First-principles data

r2SCAN predicts that tetragonal Rh-Zn compound Rh5Zn (P4/mmm, #123) (biaxially strained by +2.4% in the (001) plane) has a lattice strain perpendicular to the (001) planes of -2.905 %. r2SCAN predicts that tetragonal Fe-Pt-Pd compound Fe2PtPd (P4/mmm, #123) (biaxially strained by +2.4% in the (001) plane) has a lattice strain perpendicular to the (001) planes of -2.439 %. r2SCAN predicts that tetragonal indium aluminum nitride InAl2N3 (I-4m2, #119) (biaxially strained by -0.5% in the (001) plane) has a lattice strain perpendicular to the (001) planes of 0.587 %. r2SCAN predicts that tetragonal gold copper tin antimonide Au2Cu2SnSb (I4mm, #107) (biaxially strained by -1% in the (001) plane) has a lattice strain perpendicular to the (001) planes of 1.413 %.